Calculated properties

Q: What does HSE06-D3(BJ) give for the band of the rock of CH3 bonded to Si (the 3rd highest in wavenumber of 3 such; one mode per cell) at the reacting site after the step O-H* + SiMe3Cl → O-SiMe3* + HCl on hydroxylated α-Al2O3(0001) with a bridging OH density of 15.3 nm⁻² (1.4 nm² supercell) (remark: not checked against measurements; the product may have lower forms)?
A: The infrared intensity (per cell, field normal to the surface) is 0.0 km/mol.

Task: estimate the r2SCAN+rVV10 result for the band of the bend of NH bonded to two Si (the higher in wavenumber of 2 such; one mode per cell) at the reacting site before the step N-H* + SiMe2(NMe2)2 → N-SiMe(NMe2)2* + CH4 on NH2/NH-terminated β-Si3N4(0001) (6.0 NH2 nm⁻², 6.0 NH nm⁻²) (1.5 nm² supercell) (remark: not checked against measurements).
Answer: infrared intensity (per cell, field normal to the surface) 9.3 km/mol

Q: What does PBEsol give for the band of the umbrella of CH3 bonded to C (mixed with the wag of CH2 bonded to C and N; 4 modes per cell) at the reacting site before the step O-H* + O-Hf(NEtMe)3* → (O)2Hf(NEtMe)2* + HNEtMe (earlier: Hf(NEtMe)4 binds at O-H and loses NEtMe as HNEtMe) on amorphous SiO2 with 4.1 OH per nm² (1.5 nm² cell) (remark: not checked against measurements; one small patch, and a learned potential made the glass)?
A: The infrared intensity (per cell, field normal to the surface) is 23 km/mol.

Q: What does PBEsol give for the band of the Si-H stretch of SiH bonded to three Si (4 modes per cell) on NH2/H-terminated Si(100)-(2×1) (one of each per dimer, all NH2 on the same side of the dimer row) (1.2 nm² supercell) (remark: not checked against measurements)?
A: The infrared intensity (per cell, field normal to the surface) is 72 km/mol.

Q: What does r2SCAN+rVV10 give for the band of the Ge-H stretch of GeH bonded to three Ge (one mode per cell) at the reacting site before the step AsH3(g) → AsH2* + H* (at two bonded surface atoms (bare Ge and bare Ge)) on otherwise hydrogen-covered germanium (110) face (1.4 nm² supercell) (remark: not checked against measurements; this method's intensities are noisy on Si and Ge, and weak ones by twofold or more)?
A: The infrared intensity (per cell, field normal to the surface) is 12 km/mol.

Q: What does PBEsol give for the band of the W-O stretch of O bonded to W (mixed with the bend of OH bonded to two Hf; one mode per cell) at the reacting site after the step O-H* + WF6 → O-WF5* + HF on hydroxyl-terminated monoclinic HfO2(-111) with 2.3 terminal and 2.3 bridged OH per nm² (1.3 nm² supercell) (remark: not checked against measurements; the product may have lower forms)?
A: The infrared intensity (per cell, field normal to the surface) is 1.0 km/mol.

Task: estimate the rev-vdW-DF2 result for the band of the skeletal bend at N bonded to two C and two Ru (mixed with the rock of CH3 bonded to N; symmetric Ru-N stretch of N bonded to two C and two Ru; the highest in wavenumber of 3 such; one mode per cell) at the reacting site before the step NMe2* + H* → HNMe2 (earlier: HNMe2 dissociates at a bond to H) on clean Ru(0001) (1.0 nm² supercell) (remark: not checked against measurements).
Answer: infrared intensity (per cell, field normal to the surface) 0.0 km/mol

Q: What does PBEsol give for the band of the Al-As stretch of AsH bonded to Al and C (mixed with the motion of the slab's own bonds; one mode per cell) at the reacting site after the step AsH2C(CH3)3(g) → AsHC(CH3)3* + H* (at two bonded surface atoms (bare Al and bare As)) on clean AlAs(110) (1.4 nm² cell) (remark: not checked against measurements; the product may have lower forms; rough, from few k-points)?
A: The infrared intensity (per cell, summed over both in-plane directions) is 17 km/mol.